[r²SCAN] amorphous In-Ga-Zn-O (In:Ga:Zn = 2:1:3), In atom (with a share of the trapped electrons; neighbours O at 2.23, 2.31 and 2.32 Å; nearest metal Zn at 3.07 Å; 4.09 Å from the defect) at interstitial H (charge -1; as a hydroxyl; nearest metals Zn at 2.3 Å, In at 2.5 Å, Zn at 2.6 Å, In at 2.8 Å and In at 2.8 Å) (remark: such values missed their lab check, which had only other elements; a learned potential made the glass; it may ionize in a larger cell; metals trap two of the electrons, and in HSE06 such forms are almost never as stable as charge +1): C_Q (e²qQ/h) of ¹¹⁵In = 150 MHz, electric field gradient asymmetry parameter = 0.68
[r²SCAN] MoSi2 (space group I4/mmm), (001) cleavage through a layer of substitutional Ir on Mo sites, C11b structure, 2.44 Ir per nm² or 1 per 4 primitive cells of the plane, charge-neutral cell, cleaved between atomic planes 1.33 Å apart, Si-terminated on both sides: unrelaxed E_sep (opening δ = 0.25 Å) = 0.383 J m⁻², unrelaxed E_sep (opening δ = 0.45 Å) = 0.985 J m⁻², unrelaxed E_sep (opening δ = 0.56 Å) = 1.347 J m⁻², unrelaxed E_sep (opening δ = 0.65 Å) = 1.645 J m⁻², unrelaxed E_sep (opening δ = 0.9 Å) = 2.426 J m⁻², unrelaxed E_sep (opening δ = 1.4 Å) = 3.509 J m⁻²
[rev-vdW-DF2//r2SCAN+rVV10] amorphous Al2O3 with a surface F coverage of 7.2 nm⁻², etch step *AlF2 + *O + HF(g) + H2O(g) → *AlF2-F + *O-H + H2O(g), where F is shared with Al (HF splitting its H-F bond over AlF2 and O, with H2O as the proton's relay), starting site geometry: one Al bound to F (1.65 Å), F (1.72 Å), O (1.79 Å) and O (1.82 Å), cell area: 1.11 nm² (remark: not checked against measurements; one patch of a glass that a learned potential made; one site of one small amorphous model; other bonds change too; the surface is metastable, as it has a lower form): ΔE_rxn with reactants and products at infinite separation = -0.59 eV, energy of reaction for the most favourable site examined, with reactants and products at infinite separation = -1.85 eV, E(adsorbed products) − E(separated reactants) = -1.56 eV
[RPBE-D3//r2SCAN+rVV10] W(CO)6 on wurtzite ZnO(0001) hydroxylated with 5.6 bridging OH per square nanometre, undissociated, 0.92 molecules/nm² (remark: not checked against measurements; the slab has an unscreened polarization field; a bond of the surface opens): adsorption energy, negative when adsorption is favourable = -1.18 eV
[harmonic transition-state theory on r2SCAN+rVV10//rev-vdW-DF2] elementary step SiH2I2* → SiHI2* + H* on NbSi2(10-12) (Si termination) with CH3O pre-adsorbed at 7.8 per nm², 1.53 nm² surface supercell (remark: the same calculation in rev-vdW-DF2 missed its lab check on clean surfaces' barriers; the barrier may be too high, as the path starts above the reactants' lowest state; the surface itself rearranges; the layer rearranges into a higher form than its reference, and a lower one may exist; the barrier may be too low, as DFT didn't follow the whole path): decadic logarithm of the reactive sticking coefficient at 300 °C in the absence of blocking by the layer = -14.0
[binary-encounter-Bethe (BEB) theory on G0W0 levels//ωB97X-D3(BJ)] gaseous ZrCp2Cl, name: chlorobis(cyclopentadienyl)zirconium (remark: not checked against measurements): total electron-impact ionization cross section Q_ion(8 eV) = 0.405 Å², total electron-impact ionization cross section Q_ion(10 eV) = 1.33 Å², total electron-impact ionization cross section Q_ion(12 eV) = 3.40 Å², total electron-impact ionization cross section Q_ion(15 eV) = 7.47 Å², total electron-impact ionization cross section Q_ion(20 eV) = 14.6 Å², total electron-impact ionization cross section Q_ion(30 eV) = 24.4 Å²
[r2SCAN + one-dimensional multiphonon theory with HSE06 coupling] beta-Si3N4 (space group P63/m), N vacancy defect complexed with an interstitial H atom, N site surrounded by 3 Si atoms averaging 1.74 Å away, m_tot(q = -1) = 1 μB, m_tot(q = -2) = 0 μB, q = -1 not in its ground-state configuration (remark: one charge is never the lowest (negative U); from an extrapolated curve; other routes probably dominate; such values missed their lab check badly, and real capture can be far faster): direct multiphonon hole capture cross-section at 300 K, charge state -2 = 1.1e-19 cm²
[PW6B95-D3(BJ)//ωB97X-D3(BJ)] SiH(OCH3)3 + BH3 → SiH2(OCH3)2 + BH2OCH3 (gas-phase ligand exchange) (remark: not checked against measurements): Δ‡H at 298 K (singlet PES, referenced to separated reactants) = -17.8 kJ mol⁻¹
[TASK on r2SCAN geometries] heavily magnesium-doped AlAs (F-43m, 1.4×10²¹ dopant atoms/cm³ on 6.25% of the aluminum sites), neutral dopants in a periodic supercell, undoped r2SCAN lattice parameters, without SOC (remark: not checked against measurements): M_rms·V_cell for dopant scattering of holes (q = 0.78 Å⁻¹, states 0.18 eV from E_v) = 71 eV Å³
[CCSD(T)//ωB97X-D3(BJ)] dissociative electron ionisation of isolated NbCl5(OH2) (products: NbCl5, H2O⁺, 2 e⁻) (remark: not checked against measurements): thermodynamic threshold energy at 0 K = 13.19 eV
[r2SCAN+rVV10] bare (11-20) face of 4H-SiC, etch step PF3(g) → F (on 1 Si) + PF2 (on 1 C) (PF3 breaking its P-F bond), surface unit cell of 1.07 nm²: zero-point correction to the adsorption energy before reaction = 0.05 eV, change in zero-point energy from the separated reactants to the product = 0.03 eV
[RPBE//rev-vdW-DF2] Ir(c-CH2CH2CHCHCH2CHCHCH)* → Ir* + c-CH2CH2CHCHCH2CHCHCH* on Ir(100) (remark: this method puts whole depositions too far uphill): reaction energy with each species adsorbed separately = 0.48 eV